Within DFT (r2SCAN), the (0001) face of WHgN₂ (space group P6₃/mmc, no. 194) (remark: perhaps lowered by a distortion) is found to have a surface formation energy of 0.4 J m-2.
The (211) face of Bi₂SnLa₄ (space group I4̄2d, no. 122) was studied in r2SCAN+rVV10, where its surface formation energy equals 1.0 J m-2.
The (111) face of Al₂GaNa₄Si₃O₁₂Br (space group Cc, no. 9) was studied in DFT (r2SCAN), where its surface formation energy equals 1.1 J m-2.
The (101̄7) face of LaKTe₂ (space group R3̄m, no. 166) was studied in DFT (r2SCAN), where its surface formation energy equals 0.3 J m-2.
Within DFT (r2SCAN), the (103) surface of MgBeSi2P4 (space group I-4) (remark: may be polar) is found to have a surface formation energy of 1.1 J m-2.
The (211) surface of VPd3 (space group Pm-3m) was studied in DFT (r2SCAN), where its surface formation energy equals 1.8 J m-2.
The (101̄2) face of InScTm (space group P6₃/mmc, no. 194) was studied in DFT (r2SCAN), where its surface formation energy equals 1.2 J m-2.
Within DFT (r2SCAN), the (211) face of L12 Cu₃Pd is found to have a surface formation energy of 1.8 J m-2.